Simulation summary

Calculations on Ga2Te3 in I41md (on the lattice of Al2Te3) with vdW-DF2 yield a calculated electronic band gap of 0.76 eV. When unstrained Ga2Te3 (F-43m) is measured, the band gap is 1.1 eV (298 K).
Calculations on C2F4 in No. 14 (at 2 GPa) with HSE06+D3 yield a calculated electronic band gap of 6.73 eV.
Calculations on AlMnNb6 in No. 200 with PBEsol+DMFT yield a calculated electronic band gap of 0.00 eV.
Calculations on PbV in No. 198 with GGA-PBEsol yield a calculated electronic band gap of 0.00 eV.
Calculations on HgZn4S3Se2 in Imm2 with HSE yield a calculated electronic band gap of 1.83 eV.
Calculations on Sn2TaS6 in No. 148 with rVV10 yield a calculated electronic band gap of 0.00 eV.
With HSE, we obtain for GaAlRu4La4 in No. 5 (-1.2% biaxial strain parallel to (100)) a calculated electronic band gap of 0.00 eV.
Calculations on ordered Sn0.6Si0.1Ge0.3 in No. 44 (at 1 GPa) with HSE yield a calculated electronic band gap of 0.00 eV.
Calculations on Ta2MoSe4Te2 in P3m1 (+4.5% biaxial strain in the (0001) plane, other dimensions held) with rVV10 yield a calculated electronic band gap of 0.00 eV.
Calculations on Ni7Ge in No. 187 with HISS (remark: doubtful: the cell isn't fully relaxed) yield a calculated electronic band gap of 0.00 eV.
Calculations on Al3MnY3SiGe in No. 174 ((10-11)-layered antiferromagnetic order) with r²SCAN yield a calculated electronic band gap of 0.00 eV.
Calculations on MgHfNi4 in F-43m (-3.6% biaxial strain in the (001) plane) with LDA (VWN) yield a calculated electronic band gap of 0.00 eV.